Calculations on F-43m InP containing 3.1×10²⁰ cm⁻³ of Pb_In defects (1.56% of In sites) (periodic dopant array, charge state q = 0, cell fixed to the undoped r2SCAN+rVV10 lattice, no SOC) with r2SCAN (remark: not checked against measurements; one dopant per cell can't show mixed charge states) yield a no. of free carriers per dopant (host conduction or valence band) of 0.00.

Calculations on 2H-MoS2 (space group P63/mmc) with Te replacing 2.08% of the S atoms (7.7×10²⁰ cm⁻³) (layered crystal in bulk form, neutral dopant superlattice, r2SCAN+rVV10 cell parameters of the undoped host, SOC excluded) with LAK on r2SCAN+rVV10 geometries (remark: not checked against measurements) yield a no. of free carriers per dopant (host conduction or valence band) of 0.00.

With r2SCAN, we obtain for α-Ga2O3 (R-3c) with Mo on 1.56% of the Ga sites (6.5×10²⁰ cm⁻³) (periodic array of neutral dopants, at the undoped r2SCAN lattice, no spin-orbit coupling) (remark: not checked against measurements; one dopant per cell can't show mixed charge states) a no. of free carriers per dopant (host conduction or valence band) of 0.00.

With TASK on r2SCAN geometries, we obtain for R3m InGaZnO4 with 25% of the Ga atoms replaced by Sb (3.1×10²¹ cm⁻³) (Ga and Zn on separate crystal planes, periodically arranged neutral dopants, cell fixed to the undoped r2SCAN one, site point group m, spin-orbit interaction omitted) (remark: not checked against measurements; one dopant per cell can't show mixed charge states) a no. of free carriers per dopant (host conduction or valence band) of 0.00.

Calculations on Zr_Ti-doped cubic SrTiO3 (Pm-3m) at 6.25% Ti-site occupancy (1.0×10^21 cm^-3) (non-SOC calculation, ordered array of neutral impurities, host at its undoped r2SCAN lattice constants) with r2SCAN (remark: not checked against measurements; forms that distort the whole host were lower) yield a no. of free carriers per dopant (host conduction or valence band) of 0.00.

With LAK on r2SCAN geometries, we obtain for F-43m AlSb containing 2.7×10²⁰ cm⁻³ of Si_Al defects (1.56% of Al sites) (periodic dopant array, charge state q = 0, cell fixed to the undoped r2SCAN+rVV10 lattice, no SOC) (remark: not checked against measurements; one dopant per cell can't show mixed charge states) a no. of free carriers per dopant (host conduction or valence band) of 0.00.

With TASK on r2SCAN geometries, we obtain for InP (F-43m) with Y on 1.56% of the In sites (3.1×10²⁰ cm⁻³) (periodic array of neutral dopants, at the undoped r2SCAN+rVV10 lattice, no spin-orbit coupling) (remark: not checked against measurements) a no. of free carriers per dopant (host conduction or valence band) of 0.00.

Calculations on F-43m InP containing 6.1×10²⁰ cm⁻³ of As_P defects (3.12% of P sites) (periodic dopant array, charge state q = 0, cell fixed to the undoped r2SCAN+rVV10 lattice, no SOC) with r2SCAN (remark: not checked against measurements) yield a no. of free carriers per dopant (host conduction or valence band) of 0.00.

With r2SCAN, we obtain for GaN (P63mc) with As on 2.78% of the N sites (1.2×10²¹ cm⁻³) (periodic array of neutral dopants, at the undoped r2SCAN lattice, no spin-orbit coupling) (remark: not checked against measurements) a no. of free carriers per dopant (host conduction or valence band) of 0.00.

With LAK on r2SCAN geometries, we obtain for InGaZnO4 (R3m) with [La_In] = 7.7×10²⁰ cm⁻³ (6.25% of all In sites) (ordered uncharged dopants in a crystal with separate gallium and zinc layers, r2SCAN-optimized lattice of the undoped material, spin-orbit effects ignored) (remark: not checked against measurements) a no. of free carriers per dopant (host conduction or valence band) of 0.00.